Simulation summary

With transition-state theory on HSE06-D3(BJ)//r²SCAN+rVV10, we obtain for the etch step (*O)3Si(CH3) + HCl(g) → (*O)2SiCl(CH3) + *OH (HCl breaking the Si-O back bond) on α-cristobalite SiO2(101) at a single-silanol coverage of 4.9 groups/nm² (simulation cell of 1.63 nm²) (remark: r2SCAN+rVV10 missed its lab check on barriers) a log10 of the rate of crossing the barrier in s⁻¹ (from the gas at 1 Torr, per free site, 25 °C) of -22.2, a log10 of the rate of crossing the barrier in s⁻¹ (from the gas at 1 Torr, per free site, 250 °C) of -11.7, a log10 of the rate of crossing the barrier in s⁻¹ (from the gas at 1 Torr, per free site, 600 °C) of -6.1, a log10 of the rate constant of crossing the barrier in s⁻¹ (from the adsorbed state, 25 °C) of -19.8, a log10 of the rate constant of crossing the barrier in s⁻¹ (from the adsorbed state, 250 °C) of -6.3 and a log10 of the rate constant of crossing the barrier in s⁻¹ (from the adsorbed state, 600 °C) of 0.9.
Calculations on the reaction Cu(acac)2* + O* → Cu(acac)* + CH3C(O)2CHC(CH3)O* on Cu(111) (acac: acetylacetonate) with r²SCAN+rVV10//rev-vdW-DF2 (remark: this method puts whole depositions too far uphill) yield a reaction energy (each species adsorbed separately) of 0.21 eV.
With LC-ωPBE-D3(BJ)/SMD//B3LYP-D4, we obtain for Si–N bond cleavage in Si(NH2)3-NHCH3 (a cluster model of SiCN) by OH⁻ in aqueous solution (3 additional explicit H₂O, etchant at 1 mol L⁻¹, associative reaction path) (remark: this method missed its lab check; the change with temperature is unreliable; ωB97M-V's Si-N barriers are far below those from measured etch rates) a log10 of the Eyring rate per bond in s⁻¹ (80 °C, 1 mol/L of etchant) of -1.0.
Calculations on antipolar orthorhombic (Pbca) ZrO2 with La on 12.5% of the cation sites and compensating vacancies on 3.12% of the O sites, with the dopants filling adjacent cation planes in turn, normal to the polar phase's a axis (stress-free, Zr28La4O62 cell) with HSE06 on r²SCAN+rVV10 geometries (remark: not checked against measurements) yield a calculated band gap (counting any defect levels) of 5.19 eV.
With rev-vdW-DF2, we obtain for an ordered monolayer of the sulfonic acid C18H38O3S (R-SO3H → RSO3* + ½ H2, R = octadecyl) on clean Mo(110) single-crystal surface (coverage 4.77 molecules nm⁻², 1 per surface cell) (remark: this kind of calculation missed its lab check; such changes were mostly too negative) a change in work function on coating of -3.07 eV.
With rev-vdW-DF2//r²SCAN+rVV10, we obtain for the reaction O(surface) + 1/2 S2(g) → S(surface) + 1/2 O2(g) on initially bare anatase TiO2(101), after replacing 0.9 O per nm² by S (surface area of 1.16 nm² per cell) (remark: not checked against measurements) a mean reaction energy (from zero up to this coverage) of 1.89 eV.
With ωB97M-V/SMD//B3LYP-D4 with no outer waters, we obtain for [Si(C2HO4)(OH)3(H2O)] in aqueous solution (trigonal bipyramidal, singlet, ligand bound by 1 carboxyl O, protonated at carboxyl O; ligand, in any protonation state: oxalate) a Wiberg bond order from Si to the ligand's carboxyl O of 0.48, a lowest Wiberg bond order from Si to hydroxide of 0.73, a highest Wiberg bond order from Si to hydroxide of 0.75 and a Wiberg bond order from Si to water of 0.33.
Calculations on the polar dissociation of an isolated SiHCl molecule to SiCl⁺ and H⁻ by electron impact with CCSD(T)//ωB97X-D3(BJ) (remark: not checked against measurements) yield a thermochemical threshold energy at 0 K of 9.68 eV.
With rev-vdW-DF2, we obtain for the band of the Al-O stretch of OH bonded to two Al (3 modes per cell) at the reacting site after the step O-H* + Hf(MeCp)2Me(OMe) → O-Hf(MeCp)2(OMe)* + CH4 on OH-terminated α-Al2O3(0001) with 15.3 bridging OH nm⁻² (in-plane cell area of 1.4 nm²) (remark: not checked against measurements; the product may have lower forms) an infrared intensity (per cell, field normal to the surface) of 130 km/mol.
Calculations on an O atom (bonded to 2 Ga and 1 Zn; 2.70 Å from the defect) at interstitial H (charge -1; as H on metal; nearest metals In at 1.7 Å, Zn at 2.8 Å, Ga at 3.6 Å and Ga at 3.8 Å) in low-density amorphous InGaZnO4 (4.75 g/cm³) with HSE06 on r²SCAN geometries (remark: such values missed their lab check; a learned potential made the glass; usually not the lowest form at this charge) yield a quadrupole coupling C_Q of ¹⁷O of 6.07 MHz.
Calculations on the elementary step CH2OH* → CHOH* + H* on the Si-terminated (011) surface of PtSi (axes b < a < c) with rev-vdW-DF2 (remark: not checked against measurements) yield a reaction energy (each species adsorbed separately) of 0.38 eV.
Calculations on wurtzite AlN doped with 8.33% Lu on the cation sites ((0001) film, biaxial strain ε = +1%, one quasi-random cation arrangement in an Al44Lu4N48 cell) with PBEsol (remark: not checked against measurements) yield a static permittivity perpendicular to c (at fixed strain) of 8.86 and a static permittivity along c (at fixed strain) of 10.94.
Calculations on the reaction Si-H* + MoOCl4 → Si-MoOCl3* + HCl (ligand exchange on a hydrogen-ended surface) on Si(100)-(2×1), with one H on each dimer atom (1.18 nm² cell) with RPBE//r²SCAN+rVV10 (remark: not checked against measurements; a higher saddle may lie on the way; a more strongly bound state lies off this path; the path was followed in a higher electronic state) yield an activation barrier (from the adsorbed state) of 1.40 eV and an overall barrier (largest rise from any state to a later one, desorption included) of 1.69 eV.
Calculations on a surface Hf atom (bonded to 7 O, and to Cl of the adsorbate; 1.8 Å below the adsorbate-free surface's top heavy atom) beside intact adsorbed ZrCl4 on hydroxylated monoclinic HfO2(-111), with 2.3 terminal OH and 2.3 bridging OH per nm² (coverage 0.76 per nm²) with r²SCAN ΔSCF on r²SCAN+rVV10 geometries (remark: its lab check passed, but had no case like this; its calibration, in a metal, may not carry over; at best metastable, as a reacted form is lower; a bond of the surface opens; less sure for a transition metal in a compound) yield a core-level Hf 4f7/2 binding energy (from the vacuum level of the adsorbate-free surface, calibrated to one measured line) of 21.46 eV.
With BEEF-vdW on rescaled rev-vdW-DF2 geometries, we obtain for Al-doped Rh(110) (one substitutional dopant, site 1.2 Å below the surface) (remark: the same calculation in rev-vdW-DF2 missed its lab check on pure metals) a substitution energy (Al taken from solid Al, Rh returned to solid Rh) of -2.12 eV.
Calculations on platinum incorporated on the gallium sublattice (PtGa) in wurtzite GaN (P63mc, hexagonal) (spin-polarized, total moment 2 μB at charge state -1 and 1 μB at charge state -2) with HSE06 yield a mass-weighted displacement ΔQ between the charge states (-1/-2) of 5.00 amu^½ Å and a largest displacement of an atom between the charge states (-1/-2) of 0.34 Å.
With r2SCAN, we obtain for substitutional C on Si sites at the (112)[1-10] symmetric tilt grain boundary of C11b-WSi2 (solute concentration at the boundary of 1 atom/0.82 nm²) (remark: not checked against measurements; the solute relaxes over 1 Å off that site) a segregation energy from a substitutional site in bulk WSi2 (negative if bound) (most stable site) of -3.07 eV.
Calculations on a vacancy–hydrogen defect pair (Vac(N)–H(i)) in sinoite (N2OSi2) (charge -1, spin 1/2, about C1 symmetry, nucleus: Si with 1 O at 1.68 Å, 2 N at 1.78 to 1.80 Å and 1 Si at 2.52 Å, 2.69 Å from the atom with the most spin) with PBEsol on HSE06 geometries (remark: this charge is never the stable one; the isotropic part lacks core polarization) yield an isotropic ²⁹Si hyperfine coupling a of -104 MHz and an axial ²⁹Si hyperfine coupling b (A∥ = a + 2b) of -15.9 MHz.
Calculations on nitrogen at an interstitial site (N(i)) in monoclinic O2Zr (P21/c, monoclinic) (charge -2, spin 1/2, about C1 symmetry, nucleus: Zr with 7 O at 2.10 to 2.44 Å and 1 N at 2.17 Å, 2.17 Å from the atom with the most spin) with PBEsol on HSE06 geometries (remark: this charge is never the stable one) yield a quadrupole coupling eQVzz/h of ⁹¹Zr of 25.5 MHz and a net spin on the atom (in its Voronoi cell) of 0.015 electrons.
With harmonic transition-state theory on optB88-vdW//rev-vdW-DF2, we obtain for CH2NH2* → CHNH2* + H* on Ru(10-11) (remark: the same calculation in rev-vdW-DF2 missed its lab check on barriers) a log10 of the forward rate constant in s⁻¹ (200 °C) of 10.0, a log10 of the forward rate constant in s⁻¹ (300 °C) of 10.5, a log10 of the forward rate constant in s⁻¹ (400 °C) of 10.9 and a log10 of the backward rate constant in s⁻¹ (300 °C, per site at unit coverages) of 7.1.
Calculations on one N atom replacing one O atom in amorphous Ga-Zn oxide (Ga:Zn atomic ratio 1:5) (in place of an O atom that had two Ga neighbors at 1.80 and 1.82 Å and one Zn neighbor at 1.96 Å) with r2SCAN (remark: a learned potential made the glass; not checked against measurements, and a related check on crystals missed; a single hole may be bound too weakly; one site in one model; includes a lasting rearrangement of the glass; the holes would rather be in the valence band) yield a transition level below conduction band (+1/0) of 1.52 eV and a transition level above valence band (+1/0) of -0.14 eV.
With transition-state theory with Eckart tunneling on ωB97M-V//ωB97X-D3(BJ), we obtain for the gas-phase ligand exchange MoH2Cp2 + AlCl3 → MoH2CpCl + AlCpCl2 (remark: not checked against measurements; the pair may be trapped as a complex) a log10 of the rate constant in cm³ molecule⁻¹ s⁻¹ (100 °C, high-pressure limit) of -32.2, a log10 of the rate constant in cm³ molecule⁻¹ s⁻¹ (200 °C, high-pressure limit) of -26.9, a log10 of the rate constant in cm³ molecule⁻¹ s⁻¹ (300 °C, high-pressure limit) of -23.9 and a log10 of the rate constant in cm³ molecule⁻¹ s⁻¹ (400 °C, high-pressure limit) of -22.4.
Calculations on the reaction TiCpCl2* + AlH(CH3)2Cl* → TiHCpCl2* + Al(CH3)2Cl* on Al-terminated Al3Ti(110) with r²SCAN+rVV10//rev-vdW-DF2 (remark: this method puts whole depositions too far uphill; may include the slab's own magnetism; an adsorbate has partly split) yield a reaction energy (each species adsorbed separately) of 0.20 eV.
Calculations on the band of the C-H stretch of CH3 bonded to C (the highest in wavenumber of 3 such; one mode per cell) at the reacting site after the step Hf(NEtMe)4 → Hf(NEtMe)3* + NEtMe* on adsorbate-free β-Si3N4(0001) surface (in-plane cell area of 1.5 nm²) with r²SCAN+rVV10 (remark: such values missed their lab check in r2SCAN+rVV10; the product may have lower forms) yield a harmonic wavenumber of 3117 cm-1, an anharmonic wavenumber (Morse estimate) of 2989 cm-1 and a harmonic wavenumber with D in place of H of 2298 cm-1.